When Mn on Ga's site in InGa3N4 in Cm is calculated with derived from HSE06, and from the study of a defect (r²SCAN, against HSE06's band edges), the separation of the Mn acceptor level EA from the nearer of EV and EC is 0.44 eV.